We ran transition-state theory on rev-vdW-DF2//r²SCAN+rVV10 on HfCl4 adsorbed on a full inhibitor layer of butyltrihydroxysilane (bound by Si(nBu)(OH)3 + OH* → SiC4H11O3* + H2O; 4.2 per nm²) on amorphous HfO2 with 6.7×10¹⁴ OH/cm² (A = 1.19 nm² per cell) (remark: not checked against measurements; one patch of a glass that a learned potential made; the reference layer relaxed to a lower form; with estimated vibrations) and found that its log10(k_des/s⁻¹) for molecular desorption at 150 °C is 12.4.
We ran ωB97M-V//r²SCAN+rVV10 on (1,3-cyclohexadiene)(methylcyclopentadienyl)iridium adsorbed on a full inhibitor layer of (dimethylamino)trimethylsilane (bound by SiMe3(NMe2) + H* → SiC3H9* + C2H7N; 2.8 per nm²) on amorphous SiO2 with 4.1×10¹⁴ OH/cm² (A = 1.45 nm² per cell) (remark: not checked against measurements; one patch of a glass that a learned potential made; the slab has a lower form) and found that its molecular E_ads, negative for exothermic adsorption is -0.76 eV.
When the reaction [C4H9S]* + Cu(hfac)2 → hfac* + [C4H9S]Cu(hfac) (Cu(hfac)2 = bis(hexafluoroacetylacetonato)copper) at a full inhibitor layer of butanethiol (bound by BuSH → C4H9S* + ½ H2; 6.1 per nm²), less one molecule per cell, on bare Cu(111) (1.48 nm² cell, gas at 10 Pa) is calculated with transition-state theory on r²SCAN+rVV10 (remark: not checked against measurements; a surface atom is drawn up, over an unknown barrier; from a constrained structure, not a true saddle; with estimated vibrations), the log10 of the reactive uptake coefficient at 250 °C is -17.9.
We ran r²SCAN+rVV10 on MoOCl4 adsorbed on a full inhibitor layer of aniline (bound by aniline → C6H6N* + ½ H2; 2.7 per nm²) on bare W(110) (1.48 nm² cell) (remark: the inhibitors move aside, over an unknown barrier) and found that its shortest distance from the molecule's Cl to the surface's W is 2.55 Å, its shortest distance from the molecule's O to the surface's W is 1.98 Å, its elevation of the precursor's Mo above the highest non-hydrogen atom of the undisturbed layer is -1.0 Å and its net Bader charge of the adsorbed molecule is -1.49 e.
We ran transition-state theory on r²SCAN+rVV10 on the reaction HfCl4 → HfCl3* + Cl* at a full inhibitor layer of (dimethylamino)trimethylsilane (bound by SiMe3(NMe2) → SiC3H9* + C2H6N*; 1.1 per nm²), less one molecule per cell, on Ru(0001) with a (2×2) overlayer of 0.25 ML O in hcp hollow sites (1.76 nm² supercell, gas pressure 10 Pa) (remark: not checked against measurements; with estimated vibrations) and found that its Arrhenius activation energy of the surface reaction starting from the adsorbed state at 250 °C is 0.63 eV, its log10 of the first-order pre-exponential factor for reaction of the adsorbed species in s⁻¹ at 250 °C is 13.1, its log10 of the rate constant from the adsorbed state in s⁻¹ at 250 °C is 7.0, its log kb (base 10, backward reaction, s⁻¹) at 250 °C is 10.0 and its log10 of forward reaction events per site per second at 250 °C, disregarding the reverse reaction is 4.1.
We ran r²SCAN+rVV10 on the reaction [C4H9S]* + Si2Cl6 → Cl* + [C4H9S]Si(SiCl3)Cl2 at a full inhibitor layer of butanethiol (bound by BuSH → C4H9S* + ½ H2; 5.6 per nm²), less one molecule per cell, on bare (100) face of TiN (A = 1.78 nm² per cell) (remark: not checked against measurements; other bonds change too; the reference layer relaxed to a lower form) and found that its ΔE_rxn (separated reactants → adsorbed products) is 0.14 eV and its ΔEr for non-interacting reactants going to non-interacting products is 0.78 eV.
When the reaction [C2H5S2]* + Ru(tmm)(CO)3 → [C2H5S2]Ru(tmm)(CO)2* + CO (Ru(tmm)(CO)3 = tricarbonyl(trimethylenemethane)ruthenium) at a full inhibitor layer of 1,2-ethanedithiol (bound by ethanedithiol + NH2* → C2H5S2* + NH3; 3.4 per nm²) on a-Si3N4 with 4.3 NH2/nm² and 4.3 NH/nm² (A = 1.16 nm² per cell) is calculated with optB88-vdW//r²SCAN+rVV10 (remark: not checked against measurements; its edge-sharing tetrahedra may be unusually reactive; one patch of a glass that a learned potential made; the reference layer relaxed to a lower form; the slab has a lower form), the ΔE_rxn (separated reactants → adsorbed products) is -0.01 eV and the ΔEr for non-interacting reactants going to non-interacting products is 0.27 eV.
When dicarbonyl(methylcyclopentadienyl)(nitrosyl)molybdenum adsorbed on amorphous WO3 with 4.1 OH per nm² (a model of tungsten's native oxide) (1.46 nm² cell) is calculated with transition-state theory on HSE06-D3(BJ)//r²SCAN+rVV10 (remark: not checked against measurements; one patch of a glass that a learned potential made), the activation energy of non-dissociative desorption at 250 °C (Arrhenius) is 0.64 eV, the log10(k_des/s⁻¹) for molecular desorption at 150 °C is 10.3, the log10(k_des/s⁻¹) for molecular desorption at 250 °C is 11.8 and the log10(k_des/s⁻¹) for molecular desorption at 350 °C is 12.8.
When tetrakis(dimethylamido)hafnium adsorbed on a full inhibitor layer of (dimethylamino)trimethylsilane (bound by SiMe3(NMe2) → SiC5H14N* + H*; 2.7 per nm²) on unpassivated (111)-oriented CoSi2 with a terminal Si-Co-Si trilayer (A = 1.10 nm² per cell) is calculated with transition-state theory on rev-vdW-DF2//r²SCAN+rVV10 (remark: not checked against measurements; with estimated vibrations), the log10(k_des/s⁻¹) for molecular desorption at 150 °C is 12.8.
We ran r²SCAN+rVV10 on the reaction [C4H9O3P]H* + MoF6 → [C4H9O3P]MoF5* + HF at a full inhibitor layer of butylphosphonic acid (bound by BuPO3H2 → PC4H10O3* + ½ H2; 5.9 per nm²), less one molecule per cell, on bare Mo(110) slab (A = 1.54 nm² per cell) (remark: not checked against measurements; the reference layer relaxed to a lower form) and found that its ΔEr for non-interacting reactants going to non-interacting products is -1.11 eV.
When the reaction Hf(OiPr)4 → Hf(OiPr)3* + OiPr* (Hf(OiPr)4 = tetraisopropoxohafnium) on bare Co(0001) slab (A = 1.47 nm² per cell) is calculated with r²SCAN+rVV10 (remark: not checked against measurements), the reaction energy with the products still adsorbed and the surface annealed, referenced to the separated reactants is -2.78 eV.